r2SCAN predicts that an O atom (bonded to 4 Ga; 3.24 Å from the defect) at an O vacancy (charge +2; the missing O was bonded to 3 Ga; nearest metals Ga at 2.4 Å, Ga at 2.5 Å, Ga at 2.6 Å, Ga at 3.5 Å and Ga at 3.5 Å) in amorphous Ga₂O₃ (a-Ga₂O₃) (remark: not checked against measurements; a learned potential made the glass; includes a lasting rearrangement of the glass; without the cell's charged background, about 0.2 eV higher per unit of positive charge; with the core hole its sign may differ) has an O 1s binding energy shift without final-state effects, relative to the O average in the defect-free film of -0.05 eV and an initial-state O 1s core-level binding energy shift relative to the same atom in the defect-free structure of -0.14 eV.

PBEsol (partly with r²SCAN force constants) + T-matrix and Boltzmann transport predicts that substitutional Fe in Si (defect charge -1, spin moment 1 μB, 1×10²⁰ defects per cm³, 300 K, BTE-RTA, phonon-electron scattering not included) (remark: the same calculation in r2SCAN missed its lab check on dopants that give free carriers; leaves out scattering by the defect's spin or reorientation; rough, as its electronic state depends on the k-points) has a ν at 50% cumulative κL of 3.7 THz and a phonon mean free path (MFP) at which cumulative κ reaches 50% of the total of 76 nm.

HSE06 on r²SCAN geometries gives an O atom (bonded to 3 In and 1 Zn; 3.14 Å from the defect) at interstitial H (charge +1; as a hydroxyl; nearest metals Zn at 2.4 Å, In at 2.6 Å, Zn at 2.6 Å, Ga at 2.7 Å and In at 2.8 Å) in amorphous In-Ga-Zn oxide (In:Ga:Zn = 2:1:1) (remark: such values missed their lab check; a learned potential made the glass; includes a lasting rearrangement of the glass) a ¹⁷O C_Q of -2.39 MHz.

ωB97M-V//r²SCAN+rVV10 predicts that the reaction N-H* + N-AlEt2* → (N)2AlEt* + C2H6 (later ligand exchange; following N-H* + AlEt3 → N-AlEt2* + C2H6; the grafted Al is bonded to one N and one NH2 of the surface) on AlN(10-10) surface with every top-layer Al capped by one NH₂ and every top-layer N capped by one H (0.93 nm² surface cell) (remark: r2SCAN+rVV10 missed its lab check on barriers; a higher saddle may lie on the way; a lower path may exist) has an activation energy barrier (Ea) of 1.54 eV and a reverse activation energy from the adsorbed products of 1.04 eV.

r²SCAN + SOC gives orthorhombic Cs₂Cu₅Se₄ (Cmcm) (crystal structure from r2SCAN, cell edges a, c, b in order of increasing length) a G/A (ballistic) across (001) of 0.0541 ×10¹⁵ S/m², a G/A (ballistic) across (100) of 0.269 ×10¹⁵ S/m², a G/A (ballistic) across (010) of 0.0257 ×10¹⁵ S/m², a G/A (ballistic) across (110) of 0.263 ×10¹⁵ S/m², a G/A (ballistic) across (101) of 0.259 ×10¹⁵ S/m² and a G/A (ballistic) across (011) of 0.0486 ×10¹⁵ S/m².

HSE06 on r²SCAN geometries predicts that a Zn atom (bonded to 5 O at 1.95 to 2.33 Å) in amorphous In-Ga-Zn oxide (In:Ga:Zn = 1:2:1) (defect-free, quenched sample 1) (remark: such values missed their lab check; a learned potential made the glass) has a ⁶⁷Zn quadrupole coupling C_Q (eQV_zz/h) of 15.3 MHz.

transition-state theory on ωB97M-V//r²SCAN+rVV10 gives tris(acetylacetonato)iridium adsorbed on a full inhibitor layer of (dimethylamino)trimethylsilane (bound by SiMe3(NMe2) + H* → SiC3H9* + C2H7N; 2.8 per nm²), less one molecule per cell, on amorphous SiO₂ with 4.1×10¹⁴ OH/cm² (1.45 nm² supercell) (remark: not checked against measurements; one patch of a glass that a learned potential made; the slab has a lower form; with estimated vibrations) an Arrhenius parameter Ea of molecular desorption at 250 °C of 0.81 eV, a log10 of the first-order rate constant for molecular desorption in s⁻¹ at 150 °C of 9.2, a log10 of the first-order rate constant for molecular desorption in s⁻¹ at 250 °C of 11.0 and a log10 of the first-order rate constant for molecular desorption in s⁻¹ at 350 °C of 12.3.

r²SCAN with half a core hole gives an O atom (neighbours Zn at 1.89 Å (which has 4 O), Zn at 2.02 Å (4 O), In at 2.10 Å (6 O), Zn at 2.14 Å (4 O)) in amorphous In-Zn oxide (In:Zn = 1:3) (defect-free, quenched sample 1, 1 eV broadening, energy scale calibrated to ZnO's measured peak) (remark: not checked against measurements; a learned potential made the glass) an O K-edge absorption cross section at the 1st of 3 peaks of 1.18 Mb, an oxygen K-edge photoabsorption cross section at peak 2 of 3 of 0.91 Mb and an absolute height of the 3rd of 3 oxygen K-edge absorption peaks of 0.54 Mb.

HSE06-D3//r²SCAN+rVV10 gives O₂-adsorbed hydroxylated α-Al₂O₃ (0001) surface, 15.3 bridging OH groups/nm² (molecular adsorption, coverage 0.73 nm⁻²) (remark: not checked against measurements) an adsorption energy E_ads (negative = exothermic) of -0.12 eV.

r2SCAN gives GaAs (F-43m) (in shear on (111) along [11-2], other stresses relaxed) an energy increase ΔE relative to the unsheared crystal at 1.4% shear strain of 0.5 meV per atom, an energy increase ΔE relative to the unsheared crystal at 3.5% shear strain of 3.4 meV per atom, an energy increase ΔE relative to the unsheared crystal at 7% shear strain of 12.9 meV per atom, an energy increase ΔE relative to the unsheared crystal at 10.5% shear strain of 27.8 meV per atom, an energy increase ΔE relative to the unsheared crystal at 14% shear strain of 47.4 meV per atom and an energy increase ΔE relative to the unsheared crystal at 17.5% shear strain of 70.9 meV per atom.

r²SCAN+rVV10 gives polar orthorhombic (Pca21) ZrO2 with Ti on 6.25% of the cation sites (clamped to the polar phase's (001) plane at +2% biaxial strain, in its own lowest orientation, one quasi-random Zr30Ti2O64 cell) a cell volume divided by the number of cation sites of 34.45 Å³ and a (σxx + σyy)/2 with z along the plane normal, tensile positive of 5.1 GPa.

LC-ωPBE-D3(BJ)/SMD//B3LYP-D4 predicts that the Si(NH₂)F₂-NHSiH₃ + H₃O⁺ acid hydrolysis reaction in water (Si–N cleavage, silicon nitride cluster model) (3 extra explicit H2O, [etchant] = 1 M, associative pathway) (remark: this method missed its lab check) has a Gibbs free energy of TS4 (Si–O bond formation) relative to the separated reactants at 25 °C of -13.9 kJ/mol, a ΔG of adduct intermediate IM4 with respect to the separate reactants at 25 °C of -50.7 kJ/mol, a Gibbs energy of the fifth transition state relative to the separated reactants (Si-N breaks and H transfer, 25 °C) of -2.8 kJ/mol and a free energy of the product complex with respect to the isolated reactants at 25 °C of -76.3 kJ/mol.